Computed values

When an O vacancy with added 2 H near the interface of amorphous ZrO2 on amorphous Al2O3 (0.1 Å into the amorphous Al2O3 from interface 1) is calculated with TASK (remark: one site in one model; the passivant doesn't stay bonded at the defect; the defect moves or rebonds away from this site; its depth differs with its charge; the same calculation in HSE06 missed its lab check), the (+4/0) charge transition level above the a-ZrO$_2$ VBM is 2.88 eV.